a freestanding (100)-oriented film of TiO₂ in the α-PbO₂ structure (Pbcn, 4 cation layers thick) (indexing cell: 4.5 × 5.5 × 4.9 Å, adsorbates: none) was studied in r2SCAN+rVV10 (remark: not checked against measurements; these methods wrongly put other TiO2 phases below rutile), where its energy relative to bulk rutile (P42/mnm) equals 690.6 meV per cation and its energy of the parent bulk crystal relative to bulk rutile (P42/mnm) equals -26.6 meV per cation.